Computed values

When the (001) facet of tetragonal Lu2Si2O7 (lutetium pyrosilicate) (#96) (top layer a half-occupied layer of Lu2Si2O2, then O, O, O, O, O, Lu2Si2O2, O, O, O, O, O, Lu2Si2O2, O, O, O, O, O and Lu2Si2O2) is calculated with r2SCAN meta-GGA, the calculated forbidden gap width at the crystal surface is 4.73 eV.

We ran r2SCAN meta-GGA on the (010) facet of olivine-type sodium tetrachlorozincate (top layer a half-occupied layer of Na, then Cl) and found that its calculated forbidden gap width at the crystal surface is 5.01 eV.

When the (01-15) facet of rhombohedral GdCuO2 (#166) (top layer a half-occupied layer of GdO2, then Cu) is calculated with r2SCAN meta-GGA, the calculated forbidden gap width at the crystal surface is 1.45 eV.

We ran r2SCAN meta-GGA on the (010) facet of orthorhombic lanthanum cuprate (top layer O, then La) and found that its calculated forbidden gap width at the crystal surface is 0.88 eV.